Calculated properties

Q: What does HSE06 give for monoclinic InGaAl2BP5 (#8)?
A: The crystal density is 3.478 g/cm^3, the mean nearest-neighbour (NN) spacing is 2.231 angstrom, the unit-cell parameter a is 19.84 angstrom, the b-axis lattice constant is 3.759 angstrom, the cell parameter along the c axis is 5.371 angstrom and the lattice parameter β (conventional cell) is 105.5 degrees.

Q: What does r²SCAN give for LaFe2Ga (P63/mmc) (remark: doubtful: two programs disagree under PBEsol)?
A: The total magnetic moment per atom is 1.10 μ_B/atom.